1. PbSnSTe [R3m, #160], (11-20) slab, 4.3 Å film: HSE06 hybrid DFT VBM depth below vacuum 5.01 eV
2. GaSe (gallium selenide), neutral selenium monovacancy (VSe) in a sheet, 32-atom cell: r2SCAN meta-GGA (remark: doubtful) VBM depth below vacuum 5.68 eV
3. In2PBr [Pmn21, #31], (100) slab, 6.2 Å film: DFT (PBEsol) VBM depth below vacuum 4.67 eV
4. WSSe [C2/m, #12], nanosheet, 2 layers: rev-vdW-DF2 VBM depth below vacuum 5.28 eV